{"compound": "monoclinic YNa3Cl6", "space_group": "P21/c, No. 14", "method": "r2SCAN+rVV10", "energy of the self-trapped hole level above the valence band maximum [eV]": 2.97, "EST (hole) [eV]": 1.202}